DFT results

We ran BEEF-vdW on a neutral Sn vacancy defect in tetragonal AgSn2 intermetallic (I4/mmm, No. 139) (27 atoms/cell) and found that its average DOS within approximately ±0.4 eV of the Fermi level is 0.417 states/eV per atom.
When trigonal hafnium germanide HfGe2 (P3212, No. 153) is calculated with HSE12, the average DOS within approximately ±0.4 eV of the Fermi level is 0.273 states/eV per atom.
We ran r²SCAN on triclinic NiPd7Cu2Ag2 intermetallic (P1, No. 1) and found that its average DOS within approximately ±0.4 eV of the Fermi level is 0.866 states/eV per atom, its spin polarization near the Fermi level is -26.14 % and its largest atomic spin magnetic moment is 1.127 μB.
We ran rVV10 on triclinic S7 Sn2 Te1 W2 (P1, No. 1) and found that its average DOS within approximately ±0.4 eV of the Fermi level is 0.385 states/eV per atom, its Voigt–Reuss–Hill shear modulus is 13.00 GPa, its modulus of elasticity (Hill average) is 34.26 GPa, its largest normal-mode wavenumber at the simulation cell's Brillouin-zone center is 362.4 cm⁻¹, its WSnTe4–WSnS4 mixing energy (Cm endmembers as reference) is -6.041 meV atom⁻¹ and its VRH Poisson's ratio is 0.318.
When a W substitutional on Zr in tetragonal Zr2Ni2Au intermetallic (P4/mbm, No. 127) (site fraction 1/12) is calculated with HSE06, the average DOS within approximately ±0.4 eV of the Fermi level is 0.468 states/eV per atom.
We ran GGA-PBEsol on an Al substitutional on Si (next to 10 Mo) in triclinic Ge4 Mo9 Si2 W1 (P1, No. 1) (site fraction 1/4) and found that its average DOS within approximately ±0.4 eV of the Fermi level is 0.619 states/eV per atom.
When a C substitutional on N (next to 4 Sc and 2 Ti) in triclinic scandium titanium nitride Sc2Ti2N3 (P-1, No. 2) (site fraction 1/15) is calculated with HSE12, the average DOS within approximately ±0.4 eV of the Fermi level is 0.271 states/eV per atom.
We ran HSE12s on a Na substitutional on Ag in tetragonal Ti2Ag intermetallic (I4/mmm, No. 139) (site fraction 1/9) and found that its average DOS within approximately ±0.4 eV of the Fermi level is 0.534 states/eV per atom.